trigonal SrMg2Bi2 (0001) grown on orthorhombic CaBr2 (100), coincidence cell 2 by r2SCAN+rVV10 with HSE06 band edges → valence band offset Ev(SrMg2Bi2) − Ev(CaBr2) 3.48 eV, conduction band offset Ec(SrMg2Bi2) − Ec(CaBr2) -1.84 eV
Si/Ge0.1875Si0.8125 interface, pseudomorphic on Si(110) by HSE06 + spin-orbit coupling → conduction band offset Ec(Si0.8125Ge0.1875) − Ec(Si) 0.0392 eV, valence band offset Ev(Si) − Ev(Si0.8125Ge0.1875) -0.207 eV, calculated band gap of Si 1.12 eV, calculated band gap of Ge0.1875Si0.8125 0.955 eV
tetragonal ZnF2 (110) grown on cubic Si (110) by r2SCAN+rVV10 with HSE06 band edges → valence band offset Ev(ZnF2) − Ev(Si) -4.40 eV, conduction band offset Ec(ZnF2) − Ec(Si) 0.641 eV
C2/c Pd5B2(100) on Pm-3m LaMg(111) by r2SCAN+rVV10 → interface separation energy 3.61 J m-2, shortest interfacial contact distance 2.62 Å, ΔΦ (Pd5B2 relative to LaMg) 1.68 eV
tetragonal CdZnTe2 (100) [zincblende (110)] grown on cubic InSb (110) by r2SCAN+rVV10 with HSE06 band edges → valence band offset Ev(CdZnTe2) − Ev(InSb) -0.681 eV, conduction band offset Ec(CdZnTe2) − Ec(InSb) 0.759 eV
film of hexagonal Re (10-10) on monoclinic La2Si2O7 (001) by r2SCAN+rVV10 (remark: this method failed a lab check: work of separation) → interface separation energy 1.59 J m-2
Fm-3m Ag(111) on P-62m NaO(10-10) by r2SCAN+rVV10 → shortest interfacial contact distance 2.42 Å, dipole potential step across the interface 1.94 eV
film of tetragonal CdSnAs2 (101) on tetragonal HfSiO4 (100) by r2SCAN+rVV10 → interface separation energy 0.566 J m-2, shortest interfacial contact distance 2.38 Å, dipole potential step across the interface 0.0738 eV
cubic MgTe2 (110) grown on cubic CdS (110) by r2SCAN+rVV10 with HSE06 band edges → valence band offset Ev(MgTe2) − Ev(CdS) 0.893 eV, conduction band offset Ec(MgTe2) − Ec(CdS) 0.525 eV
Ca6OSn2 in Fm-3m by derived from HSE06 and from an estimate of the branch point (r2SCAN) → shifted BPE referenced to the bottom of the conduction band -0.447 eV
film of cubic LaAlO3 (110) on tetragonal PbTiO3 (100) by r2SCAN+rVV10 → interface separation energy 2.23 J m-2, shortest interfacial contact distance 1.82 Å, dipole potential step across the interface 0.298 eV
BiMgNi2O6 in R3 by r2SCAN+rVV10 (remark: the crystal is unstable) → exothermicity of the reaction with Mg(s) 6.87 eV per Mg atom
film of cubic Ag (111) on rhombohedral CaUO4 (01-12) by r2SCAN+rVV10 → shortest interfacial contact distance 2.30 Å, dipole potential step across the interface 0.0772 eV
film of orthorhombic SiB3 (110) on cubic GaAs (110) by r2SCAN+rVV10 → interface separation energy 1.81 J m-2, shortest interfacial contact distance 2.03 Å, dipole potential step across the interface -0.519 eV
In3Hf on amorphous HfSiO4 by r2SCAN (remark: a learned potential made the glass) → work function of the metal surface exposed by separating the interface 4.02 eV, unrelaxed work of separation 0.446 J m-2
P63/mmc Zr2N2S(0001) on P63/mmc MoSe2(0001) by r2SCAN+rVV10 → interface separation energy 0.381 J m-2, shortest interfacial contact distance 3.09 Å, dipole potential step across the interface 0.0591 eV
hexagonal MgB2 (10-10) on top of trigonal SnSe2 (0001) by r2SCAN+rVV10 with HSE06 band edges (remark: this method failed a lab check: a barrier's change between two metals on one substrate) → electron Schottky barrier 0.434 eV, hole Schottky barrier 0.835 eV
cubic NaBr (110) grown on cubic LiAlGe (110) by r2SCAN+rVV10 with HSE06 band edges → valence band offset Ev(NaBr) − Ev(LiAlGe) -4.11 eV, conduction band offset Ec(NaBr) − Ec(LiAlGe) 0.905 eV
film of rhombohedral PdCoO2 (01-12) on orthorhombic BaAg2 (011) by r2SCAN+rVV10 → interface separation energy 1.63 J m-2, shortest interfacial contact distance 2.40 Å, ΔΦ (PdCoO2 relative to BaAg2) 2.69 eV
CoSi2/ZnS (001) metal-semiconductor junction by r2SCAN with HSE06 band edges (remark: this method failed a lab check: a barrier's change between two contacts on one III–V crystal; this method failed a lab check: a barrier's change between two nitrides or other such compounds on Si or Ge) → electron Schottky barrier 1.76 eV, hole Schottky barrier 1.60 eV
film of cubic Al (111) on hexagonal Tc (0001), coincidence cell 2 by r2SCAN+rVV10 → interface separation energy 4.06 J m-2, shortest interfacial contact distance 2.47 Å, ΔΦ (Al relative to Tc) -0.629 eV
film of rhombohedral CrGeTe3 (0001) on trigonal SrZn2P2 (0001) by r2SCAN+rVV10 → interface separation energy 0.555 J m-2, shortest interfacial contact distance 2.83 Å, dipole potential step across the interface -0.0279 eV
trigonal SrMg2As2 (0001) grown on cubic Cs2PbCl6 (111) by r2SCAN+rVV10 with HSE06 band edges → valence band offset Ev(SrMg2As2) − Ev(Cs2PbCl6) 1.42 eV, conduction band offset Ec(SrMg2As2) − Ec(Cs2PbCl6) 0.850 eV
Ge0.0625Si0.9375/Ge0.1875Si0.8125 interface, pseudomorphic on Si0.5Ge0.5(001) by HSE06 + spin-orbit coupling → conduction band offset Ec(Si0.8125Ge0.1875) − Ec(Si0.9375Ge0.0625) 0.0978 eV, valence band offset Ev(Si0.9375Ge0.0625) − Ev(Si0.8125Ge0.1875) -0.0582 eV, calculated band gap of Ge0.0625Si0.9375 0.809 eV, calculated band gap of Ge0.1875Si0.8125 0.849 eV
In0.4375Ga0.5625As0.5625P0.4375/Ga0.625In0.375As interface, pseudomorphic on InP(001) by HSE06 + spin-orbit coupling → conduction band offset Ec(In0.375Ga0.625As) − Ec(In0.4375Ga0.5625As0.5625P0.4375) -0.219 eV, valence band offset Ev(In0.4375Ga0.5625As0.5625P0.4375) − Ev(In0.375Ga0.625As) -0.123 eV, calculated band gap of In0.4375Ga0.5625As0.5625P0.4375 0.944 eV, calculated band gap of Ga0.625In0.375As 0.602 eV
film of cubic YZn (100) on monoclinic ZrTe3 (001), coincidence cell 2 by r2SCAN+rVV10 → interface separation energy 2.08 J m-2, shortest interfacial contact distance 3.00 Å, ΔΦ (YZn relative to ZrTe3) -1.80 eV
AlTe3Y in Ama2 by evGW0 from r2SCAN → lowest direct quasiparticle bandgap at the evGW₀ level 2.45 eV
GaGeTe on MoSe2 by r2SCAN+rVV10 → areal binding energy 14.8 meV/Å^2, interlayer distance 3.67 Å, interlayer dipole step -0.0919 eV
tetragonal W5Si3 (110) on top of monoclinic HfO2 (10-1) by r2SCAN+rVV10 with HSE06 band edges (remark: this method failed a lab check: a barrier's change between two metals on one substrate) → electron Schottky barrier 1.95 eV, hole Schottky barrier 3.72 eV
film of cubic TiN (100) on monoclinic MgGeO3 (110) by r2SCAN+rVV10 (remark: this method failed a lab check: work of separation) → interface separation energy 0.866 J m-2
film of monoclinic Ni3Sn4 (001) on rhombohedral Bi2Te3 (0001) by r2SCAN+rVV10 (remark: this method failed a lab check: work of separation) → interface separation energy 0.698 J m-2
W0.5Mo0.5S2/WTe2 van der Waals heterostructure by r2SCAN+rVV10 → areal binding energy 17.7 meV/Å^2, interlayer distance 3.64 Å, interlayer dipole step 0.103 eV